Crystal & Case & Method & Remark & Quadrupole coupling C_Q of ⁶⁷Zn [MHz] \\
\hline
amorphous InGaZnO4 (a-InGaZnO4) & Zn atom (bonded to 4 O; 2.82 Å from the defect) at an O vacancy (charge 0; the missing O was bonded to 1 In, 1 Ga and 1 Zn; nearest metals In at 1.4 Å, Ga at 1.6 Å, Zn at 2.3 Å, Zn at 2.8 Å and Zn at 3.0 Å) & HSE06 on r2SCAN geometries & such values missed their lab check; a learned potential made the glass & -14.8 \\